DFT results

a mean-field microkinetic model on r²SCAN+rVV10//rev-vdW-DF2 (worse than guessing on published processes) gives thermal ALD of TiAl on Al-terminated γ-TiAl(110) from Ti(CH3CH(CH3)O)4, then Al(C2H5)3 (doses: 10 Pa for 2 s then 100 Pa for 10 s, with 5 s purges) (remark: this model missed its lab check; the model has no sink for the precursor's carbon, so any that stays limits growth; saturation is unsure, as dense layers rebuild the surface; the slab's lower magnetic state isn't used; no growth of TiAl, with solid TiC favoured; that may be false, as this functional puts deposition too far uphill) a net Al GPC at 100 °C of 0.00 atoms/nm² and a net Ti GPC at 100 °C of 0.00 atoms/nm².
a mean-field microkinetic model on RPBE//rev-vdW-DF2 (worse than guessing on published processes) gives Co(CO)3(NO)/Al(C2H5)3 thermal ALD of CoAl (Co(CO)3(NO) dosed first) on Al/Co-terminated CoAl(110) (doses: 10 Pa for 2 s then 100 Pa for 10 s, with 5 s purges) (remark: this model missed its lab check; growth from the precursor alone may be false; the model has no sink for the precursor's carbon, so any that stays limits growth; saturation is unsure, as dense layers rebuild the surface; growth, off the film's composition, with solid C favoured; the co-reactant alone keeps depositing its own metal) a net Al GPC at 400 °C of 1.7 atoms/nm² and a net Co GPC at 400 °C of 0.61 atoms/nm².
a mean-field microkinetic model on r²SCAN+rVV10//rev-vdW-DF2 (worse than guessing on published processes) predicts that RhAl deposition on RhAl(110) (Al/Rh termination) by thermal ALD with successive [RhCl(PF3)2]2, Al(CH3)2Cl and H2 exposures (doses: 10 Pa for 2 s then 100 Pa for 10 s then 100 Pa for 10 s, with 5 s purges) (remark: this model missed its lab check; growth from the precursor alone may be false; unlimited, CVD-like growth from an endless supply of gas, with solid Rh2P favoured) has a net Al GPC at 400 °C of 55 atoms/nm² and a net Rh GPC at 400 °C of 53 atoms/nm².
a mean-field microkinetic model on r²SCAN+rVV10//rev-vdW-DF2 (worse than guessing on published processes) predicts that TiI4/Al(CH3)3 thermal ALD of Al3Ti (TiI4 dosed first) on Al-terminated Al3Ti(110) (doses: 10 Pa for 2 s then 100 Pa for 10 s, with 5 s purges) (remark: this model missed its lab check; saturation is unsure, as dense layers rebuild the surface; the cycles deposit an excess of the co-reactant's metal, with solid C favoured; the co-reactant alone keeps depositing its own metal) has a net Al GPC at 400 °C of 28 atoms/nm² and a net Ti GPC at 400 °C of 0.00 atoms/nm².
a mean-field microkinetic model on optB88-vdW//rev-vdW-DF2 (worse than guessing on published processes) gives thermal ALD of Al3Ta on Al-terminated Al3Ta(110) from TaCl5, then Al(CH3)2Cl, then H2 (doses: 10 Pa for 2 s then 100 Pa for 10 s then 100 Pa for 10 s, with 5 s purges) (remark: this model missed its lab check; saturation is unsure, as dense layers rebuild the surface; self-limited growth, off the film's composition, with solid C favoured) a net Al GPC at 300 °C of 0.082 atoms/nm² and a net Ta GPC at 300 °C of 0.41 atoms/nm².
a mean-field microkinetic model on optB88-vdW//rev-vdW-DF2 (worse than guessing on published processes) predicts that thermal ALD of RuAl on Al-terminated RuAl(100) from RuCl4, then Al(CH3)3 (doses: 10 Pa for 2 s then 100 Pa for 10 s, with 5 s purges) (remark: this model missed its lab check; growth from the precursor alone may be false; saturation is unsure, as dense layers rebuild the surface; no growth of RuAl, with solid C favoured; that may be false, as this functional puts deposition too far uphill) has a net Al GPC at 100 °C of 0.00 atoms/nm² and a net Ru GPC at 100 °C of 0.00 atoms/nm².
a mean-field microkinetic model on optB88-vdW//rev-vdW-DF2 (worse than guessing on published processes) predicts that thermal ALD of CuAl2 on Al-terminated θ-CuAl2(001) from Cu(dmap)2, then AlCl3, then H2 (doses: 10 Pa for 2 s then 100 Pa for 10 s then 100 Pa for 10 s, with 5 s purges, dmap: 1-dimethylamino-2-propoxide) (remark: this model missed its lab check; the precursor already loosens a ligand as it lands; the model has no sink for the precursor's carbon, so any that stays limits growth; saturation is unsure, as dense layers rebuild the surface; no growth of CuAl2; that may be false, as this functional puts deposition too far uphill) has a net Al GPC at 300 °C of 0.00 atoms/nm², a net Cu GPC at 300 °C of 0.00 atoms/nm², a net Al GPC at 400 °C of 0.00 atoms/nm² and a net Cu GPC at 400 °C of 0.00 atoms/nm².